1. the gas-phase ligand exchange ScBr3 + SiH2I2 → ScBr2I + SiH2BrI: ωB97X-D3(BJ) activation entropy at 298 K and 1 bar (from separated reactants, singlet path) -176.7 J/(mol K), zero-point contribution to the activation enthalpy (from separated reactants, singlet path) 2.3 kJ/mol
2. protolytic cleavage of a ligand from Al(CH₃)₂Cl by CH₃CH(CH₃)OH yielding Al(CH₃CH(CH₃)O)(CH₃)Cl and CH₄ in the gas phase: ωB97X-D3(BJ) activation entropy at 298 K and 1 bar (from separated reactants, singlet path) -186.5 J/(mol K), zero-point contribution to the activation enthalpy (from separated reactants, singlet path) -3.6 kJ/mol
3. gas-phase protolysis of bis(ethylene)(cyclopentadienyl)rhodium(I) with CH₃CH₂OH to Rh(CH₃CH₂O)(C₂H₄)₂ + CpH: ωB97X-D3(BJ) activation entropy at 298 K and 1 bar (from separated reactants, singlet path) -188.8 J/(mol K), zero-point contribution to the activation enthalpy (from separated reactants, singlet path) -6.2 kJ/mol
4. the gas-phase protolysis Ta((CH3)3CN)(N(CH3)2)3 + CH3CH(CH3)OH → Ta(CH3CH(CH3)O)((CH3)3CN)(N(CH3)2)2 + HN(CH3)2: ωB97X-D3(BJ) activation entropy at 298 K and 1 bar (from separated reactants, singlet path) -197.3 J/(mol K), zero-point contribution to the activation enthalpy (from separated reactants, singlet path) -3.0 kJ/mol
5. gas-phase abstraction Ru(cod)(CO)3 + Cl → Ru(cyclo[CH2CH2CHCHCH2CHCHCH])(CO)3 + HCl, cod: 1,5-cyclooctadiene: ωB97X-D3(BJ) activation entropy at 298 K and 1 bar (from separated reactants, doublet path) -118.7 J/(mol K), zero-point contribution to the activation enthalpy (from separated reactants, doublet path) -18.7 kJ/mol
6. the gas-phase protolysis Rh(hfac)(CO)2 + CH3CH(CH3)OH → Rh(CH3CH(CH3)O)(CO)2 + Hhfac, Hhfac: hexafluoroacetylacetone (enol), hfac: hexafluoroacetylacetonate: ωB97X-D3(BJ) activation entropy at 298 K and 1 bar (from separated reactants, singlet path) -176.7 J/(mol K), zero-point contribution to the activation enthalpy (from separated reactants, singlet path) -4.8 kJ/mol
7. vapor-phase protonolysis of Al(CH₃CH(CH₃)O)(CH₃)₂ with CH₃OH, yielding Al(CH₃O)(CH₃)₂ + CH₃CH(CH₃)OH: ωB97X-D3(BJ) activation entropy at 298 K and 1 bar (from separated reactants, singlet path) -185.0 J/(mol K), zero-point contribution to the activation enthalpy (from separated reactants, singlet path) -2.6 kJ/mol
8. vapor-phase ligand metathesis of WH₃Br₂ with SiH₄ giving WH₄Br and SiH₃Br: ωB97X-D3(BJ) activation entropy at 298 K and 1 bar (from separated reactants, doublet path) -154.1 J/(mol K), zero-point contribution to the activation enthalpy (from separated reactants, doublet path) 4.8 kJ/mol
9. the gas-phase ligand exchange Pt(CH3)3Cp + GeH4 → PtH(CH3)2Cp + GeH3CH3: ωB97X-D3(BJ) activation entropy at 298 K and 1 bar (from separated reactants, singlet path) -169.8 J/(mol K), zero-point contribution to the activation enthalpy (from separated reactants, singlet path) 6.3 kJ/mol